DFT results

Q: What does r²SCAN give for MgRhIrZn (F-43m, #216)?
A: The volume is 14.0 Å³/atom.

Q: What does r2SCAN+rVV10 give for K4CePu3S8 (R-3m)?
A: The volume is 27.1 Å³/atom.

Task: estimate the r2SCAN+rVV10 result for Na2ReCl6 (R-3, #148).
Answer: volume 24.0 Å³/atom

Q: What does r2SCAN+rVV10 give for C28H24N4O14S6 (P-1, #2)?
A: The volume is 10.3 Å³/atom.

Q: What does r²SCAN give for Cr2Rh3Ir3 (Pm, #6)?
A: The volume is 13.6 Å³/atom.

Task: estimate the r²SCAN result for ScCrPt6 (P4/mmm, #123).
Answer: volume 15.3 Å³/atom

Task: estimate the r2SCAN+rVV10 result for Ca2AgAuSb2 (Pm, #6).
Answer: volume 25.6 Å³/atom

Q: What does r²SCAN give for Eu5Si3H (I422, #97)?
A: The volume is 25.1 Å³/atom.

Q: What does r²SCAN give for Zn3Sn (P-1, #2)?
A: The volume is 19.3 Å³/atom.

Task: estimate the r2SCAN+U result for Al2VO(BO3)2 (R32, #155).
Answer: volume 12.1 Å³/atom

Task: estimate the r²SCAN result for La2GaSn (Amm2, #38).
Answer: volume 30.4 Å³/atom

Task: estimate the r²SCAN result for Rh2TaGe (I4/mmm).
Answer: volume 14.7 Å³/atom